With HSE06, we obtain for tetragonal Ni₂InSn₃ (space group P4₂/mcm, #132) (remark: doubtful: it includes the strain energy of another functional's geometry) an energy relative to the Pn3̄m ordering of 6.047 meV atom⁻¹.
Calculations on tetragonal Au₂ZnGa₃ (space group P4̄m2, #115) with OFR2 (remark: doubtful: it includes the strain energy of another functional's geometry) yield an energy relative to the Pn3̄m ordering of 0.436 meV atom⁻¹.
With GAM, we obtain for tetragonal Au₂Sn₃Pb (space group P4̄m2, #115) an energy relative to the Pn3̄m ordering of -4.396 meV atom⁻¹.